Simulation summary

Calculations on CuGaF6 [R-3] with r²SCAN+U yield a thermal-conductivity-weighted median phonon mean free path Λ_50 at 300 K (Boltzmann transport, r2SCAN with Hubbard U) of 32.1 nm and a Γ_4ph/Γ_total of heat-carrying phonons at 300 K (r2SCAN+U, BTE) of 6.0 %.
Calculations on LiNiRhF6 [P4_2nm] with r²SCAN+U yield a thermal-conductivity-weighted median phonon mean free path Λ_50 at 300 K (Boltzmann transport, r2SCAN with Hubbard U) of 30.7 nm and a Γ_4ph/Γ_total of heat-carrying phonons at 300 K (r2SCAN+U, BTE) of 9.8 %.
Calculations on ZrVO4 [P2/c] with r²SCAN+U yield a thermal-conductivity-weighted median phonon mean free path Λ_50 at 300 K (Boltzmann transport, r2SCAN with Hubbard U) of 25.5 nm and a Γ_4ph/Γ_total of heat-carrying phonons at 300 K (r2SCAN+U, BTE) of 4.0 %.
With r²SCAN+U, we obtain for InMoO4 [Cmmm] a thermal-conductivity-weighted median phonon mean free path Λ_50 at 300 K (Boltzmann transport, r2SCAN with Hubbard U) of 20.4 nm, a Γ_4ph/Γ_total of heat-carrying phonons at 300 K (r2SCAN+U, BTE) of 9.1 % and a r2SCAN+U isotope effect P = κ_pure/κ_nat − 1 on the lattice thermal conductivity at 300 K of 1.01 %.
Calculations on V2SiO4 [Fd-3m] with r²SCAN+U yield a thermal-conductivity-weighted median phonon mean free path Λ_50 at 300 K (Boltzmann transport, r2SCAN with Hubbard U) of 90.2 nm and a Γ_4ph/Γ_total of heat-carrying phonons at 300 K (r2SCAN+U, BTE) of 3.7 %.
With r²SCAN+U, we obtain for Y6Cu11O24 [P-1] a thermal-conductivity-weighted median phonon mean free path Λ_50 at 300 K (Boltzmann transport, r2SCAN with Hubbard U) of 88.6 nm and a Γ_4ph/Γ_total of heat-carrying phonons at 300 K (r2SCAN+U, BTE) of 2.9 %.
With r²SCAN+U, we obtain for NiC2O4 [P21/c] a thermal-conductivity-weighted median phonon mean free path Λ_50 at 300 K (Boltzmann transport, r2SCAN with Hubbard U) of 22.1 nm, a Γ_4ph/Γ_total of heat-carrying phonons at 300 K (r2SCAN+U, BTE) of 11.2 % and a r2SCAN+U isotope effect P = κ_pure/κ_nat − 1 on the lattice thermal conductivity at 300 K of 0.9 %.
With r²SCAN+U, we obtain for Cu5Cr2O10 [P-1] a thermal-conductivity-weighted median phonon mean free path Λ_50 at 300 K (Boltzmann transport, r2SCAN with Hubbard U) of 31.0 nm, a Γ_4ph/Γ_total of heat-carrying phonons at 300 K (r2SCAN+U, BTE) of 18.5 % and a r2SCAN+U isotope effect P = κ_pure/κ_nat − 1 on the lattice thermal conductivity at 300 K of 0.23 %.
With r²SCAN+U, we obtain for MnBO3 [C2/c] a thermal-conductivity-weighted median phonon mean free path Λ_50 at 300 K (Boltzmann transport, r2SCAN with Hubbard U) of 22.8 nm and a Γ_4ph/Γ_total of heat-carrying phonons at 300 K (r2SCAN+U, BTE) of 5.0 %.
With r²SCAN+U, we obtain for BaCuCdF7 [P21/c] a thermal-conductivity-weighted median phonon mean free path Λ_50 at 300 K (Boltzmann transport, r2SCAN with Hubbard U) of 12.0 nm and a Γ_4ph/Γ_total of heat-carrying phonons at 300 K (r2SCAN+U, BTE) of 11.7 %.
With r²SCAN+U, we obtain for Cu2FeO4 [Imma] a thermal-conductivity-weighted median phonon mean free path Λ_50 at 300 K (Boltzmann transport, r2SCAN with Hubbard U) of 65.8 nm and a Γ_4ph/Γ_total of heat-carrying phonons at 300 K (r2SCAN+U, BTE) of 8.9 %.
With r²SCAN+U, we obtain for stoiberite (Cu5V2O10) a thermal-conductivity-weighted median phonon mean free path Λ_50 at 300 K (Boltzmann transport, r2SCAN with Hubbard U) of 5.0 nm, a Γ_4ph/Γ_total of heat-carrying phonons at 300 K (r2SCAN+U, BTE) of 24.1 % and a fraction of bulk lattice thermal conductivity retained at a grain size of 50 nm (300 K, r2SCAN+U) of 88 %.
With r²SCAN+U, we obtain for quadruple perovskite SrCu3Sn4O12 a thermal-conductivity-weighted median phonon mean free path Λ_50 at 300 K (Boltzmann transport, r2SCAN with Hubbard U) of 74.6 nm and a Γ_4ph/Γ_total of heat-carrying phonons at 300 K (r2SCAN+U, BTE) of 5.0 %.
With r²SCAN+U, we obtain for MgFeGaO4 [Imma] a thermal-conductivity-weighted median phonon mean free path Λ_50 at 300 K (Boltzmann transport, r2SCAN with Hubbard U) of 155.2 nm and a Γ_4ph/Γ_total of heat-carrying phonons at 300 K (r2SCAN+U, BTE) of 3.8 %.
Calculations on Cu2Fe2Ge4O13 [P2_1/m] with r²SCAN+U yield a thermal-conductivity-weighted median phonon mean free path Λ_50 at 300 K (Boltzmann transport, r2SCAN with Hubbard U) of 25.1 nm and a Γ_4ph/Γ_total of heat-carrying phonons at 300 K (r2SCAN+U, BTE) of 18.5 %.
With r²SCAN+U, we obtain for HfV2O6 [C2/m] a thermal-conductivity-weighted median phonon mean free path Λ_50 at 300 K (Boltzmann transport, r2SCAN with Hubbard U) of 35.3 nm, a Γ_4ph/Γ_total of heat-carrying phonons at 300 K (r2SCAN+U, BTE) of 9.0 % and a fraction of bulk lattice thermal conductivity retained at a grain size of 50 nm (300 K, r2SCAN+U) of 57.7 %.
Calculations on Fe2O(PO4) [C2/c] with r²SCAN+U yield a thermal-conductivity-weighted median phonon mean free path Λ_50 at 300 K (Boltzmann transport, r2SCAN with Hubbard U) of 9.7 nm and a Γ_4ph/Γ_total of heat-carrying phonons at 300 K (r2SCAN+U, BTE) of 15.3 %.
Calculations on barium hypomanganate [R-3m] with r²SCAN+U yield a thermal-conductivity-weighted median phonon mean free path Λ_50 at 300 K (Boltzmann transport, r2SCAN with Hubbard U) of 2.4 nm and a Γ_4ph/Γ_total of heat-carrying phonons at 300 K (r2SCAN+U, BTE) of 34.8 %.
With r²SCAN+U, we obtain for Mg6MnO8 [Fm-3m] a thermal-conductivity-weighted median phonon mean free path Λ_50 at 300 K (Boltzmann transport, r2SCAN with Hubbard U) of 43.3 nm and a Γ_4ph/Γ_total of heat-carrying phonons at 300 K (r2SCAN+U, BTE) of 3.9 %.
Calculations on Cu2O3 [R-3c] with r²SCAN+U yield a thermal-conductivity-weighted median phonon mean free path Λ_50 at 300 K (Boltzmann transport, r2SCAN with Hubbard U) of 95.6 nm and a Γ_4ph/Γ_total of heat-carrying phonons at 300 K (r2SCAN+U, BTE) of 3.0 %.
Calculations on V2Si2O7 [P-1] with r²SCAN+U yield a thermal-conductivity-weighted median phonon mean free path Λ_50 at 300 K (Boltzmann transport, r2SCAN with Hubbard U) of 25.7 nm and a Γ_4ph/Γ_total of heat-carrying phonons at 300 K (r2SCAN+U, BTE) of 14.0 %.
With r²SCAN+U, we obtain for nickelous oxide [Fm-3m] a thermal-conductivity-weighted median phonon mean free path Λ_50 at 300 K (Boltzmann transport, r2SCAN with Hubbard U) of 161.3 nm, a Γ_4ph/Γ_total of heat-carrying phonons at 300 K (r2SCAN+U, BTE) of 9.3 % and a fraction of bulk lattice thermal conductivity retained at a grain size of 50 nm (300 K, r2SCAN+U) of 36.3 %.
Calculations on Nd3FeO6 [Cmc2_1] with r²SCAN+U yield a thermal-conductivity-weighted median phonon mean free path Λ_50 at 300 K (Boltzmann transport, r2SCAN with Hubbard U) of 61.9 nm and a Γ_4ph/Γ_total of heat-carrying phonons at 300 K (r2SCAN+U, BTE) of 5.0 %.
Calculations on rutile manganous fluoride with r²SCAN+U yield a thermal-conductivity-weighted median phonon mean free path Λ_50 at 300 K (Boltzmann transport, r2SCAN with Hubbard U) of 11.7 nm and a Γ_4ph/Γ_total of heat-carrying phonons at 300 K (r2SCAN+U, BTE) of 15.8 %.
With r²SCAN+U, we obtain for BiMnInO5 [Pbam] a thermal-conductivity-weighted median phonon mean free path Λ_50 at 300 K (Boltzmann transport, r2SCAN with Hubbard U) of 47.0 nm and a Γ_4ph/Γ_total of heat-carrying phonons at 300 K (r2SCAN+U, BTE) of 7.9 %.
With r²SCAN+U, we obtain for Ni15Ti4O24 [P-3m1] a thermal-conductivity-weighted median phonon mean free path Λ_50 at 300 K (Boltzmann transport, r2SCAN with Hubbard U) of 137.0 nm and a Γ_4ph/Γ_total of heat-carrying phonons at 300 K (r2SCAN+U, BTE) of 3.1 %.
With r²SCAN+U, we obtain for NaMnCl3 [R-3] a thermal-conductivity-weighted median phonon mean free path Λ_50 at 300 K (Boltzmann transport, r2SCAN with Hubbard U) of 11.5 nm and a Γ_4ph/Γ_total of heat-carrying phonons at 300 K (r2SCAN+U, BTE) of 11.0 %.
Calculations on MgMo2O4 [Fd-3m] with r²SCAN+U yield a thermal-conductivity-weighted median phonon mean free path Λ_50 at 300 K (Boltzmann transport, r2SCAN with Hubbard U) of 166.7 nm, a Γ_4ph/Γ_total of heat-carrying phonons at 300 K (r2SCAN+U, BTE) of 19.0 % and a r2SCAN+U isotope effect P = κ_pure/κ_nat − 1 on the lattice thermal conductivity at 300 K of 8.2 %.
With r²SCAN+U, we obtain for Cu3VO6 [Cmc2_1] a thermal-conductivity-weighted median phonon mean free path Λ_50 at 300 K (Boltzmann transport, r2SCAN with Hubbard U) of 2.4 nm and a Γ_4ph/Γ_total of heat-carrying phonons at 300 K (r2SCAN+U, BTE) of 39.0 %.
Calculations on spinel nickel orthogermanate with r²SCAN+U yield a thermal-conductivity-weighted median phonon mean free path Λ_50 at 300 K (Boltzmann transport, r2SCAN with Hubbard U) of 183.3 nm, a Γ_4ph/Γ_total of heat-carrying phonons at 300 K (r2SCAN+U, BTE) of 2.9 % and a r2SCAN+U isotope effect P = κ_pure/κ_nat − 1 on the lattice thermal conductivity at 300 K of 3.38 %.
Calculations on Cu2Mg(PO4)2 [P1] with r²SCAN+U yield a thermal-conductivity-weighted median phonon mean free path Λ_50 at 300 K (Boltzmann transport, r2SCAN with Hubbard U) of 50.0 nm and a Γ_4ph/Γ_total of heat-carrying phonons at 300 K (r2SCAN+U, BTE) of 9.3 %.
Calculations on LaMoO3 [Pnma] with r²SCAN+U yield a thermal-conductivity-weighted median phonon mean free path Λ_50 at 300 K (Boltzmann transport, r2SCAN with Hubbard U) of 40.3 nm and a Γ_4ph/Γ_total of heat-carrying phonons at 300 K (r2SCAN+U, BTE) of 8.0 %.